First-principles data

CoFe7 (100) surface (I4/mmm), 5.9-Å-thick slab by r2SCAN → work function 4.9 eV
ZnRb3H5 (I4/mcm), Cu_Zn, 1/4 substitution by SOGGA → net spin moment of the cell 1.002 μB, largest spin moment on one atom 0.350 μB
Pt2GdGe2 (100) surface (P4/nmm), 6.4-Å-thick slab by r2SCAN → work function 4.3 eV
AuV4AsN2 (11-20) surface (P-6m2), 7.5-Å-thick slab by r2SCAN+SOC (remark: doubtful: it includes the strain energy of another functional's geometry) → surface energy 1.8 J/m²
V3CaO8 (110) surface (C2/m), 9.3-Å-thick slab by HSE06 → calculated band gap 2.6 eV
InGa7Se4S4 (Pm), As substituting for Se (site 3 of 4), 1 in 8 by r2SCAN+D3(BJ)-ATM → substitution energy 1.7 eV
NiCu3Ca4Si8 (C2/m) by HISS → calculated band gap 0.0 eV
AlNb4B (P4/mcc) by PBEsol → bulk modulus 192 GPa
Al3Ni2Ta (110) surface (P4/mmm), 6.1-Å-thick slab by WC → density of states within about 0.2 eV of the Fermi level 0.655 states/eV per atom
HfZrTi3N5 (I4mm), neutral Ti vacancy (site 1 of 3), 50-atom cell, from the pure elements by SG4 (remark: doubtful: it includes the strain energy of another functional's geometry) → defect formation energy 2.9 eV
ZnBe2BaB2O6F2 (P-3), neutral V_F, 42-atom host supercell, chemical potentials taken from the elemental phases by r2SCAN → defect formation energy 6.9 eV
In3Te4 (R-3m), Zn substituting for In (site 1 of 2), 1 in 12 by optB88-vdW (remark: doubtful) → density of states within about 0.4 eV of the Fermi level 0.268 states/eV per atom
LaSbO4 (001) surface (C2/c), 10.2-Å-thick slab by HSE06 → ionization potential 6.7 eV
Sn2Sc6Si (10-10) surface (P-62m), 13.3-Å-thick slab by r2SCAN → surface energy 1.4 J/m²
Al2In2PSb3 (P1), Ge_Sb (site 2 of 3), 1/12 substitution by AM05 (remark: doubtful: it includes the strain energy of another functional's geometry) → substitution energy 0.7 eV
InB4P5 (Imm2) by HSE06 → density of states within about 0.4 eV of the Fermi level 0.020 states/eV per atom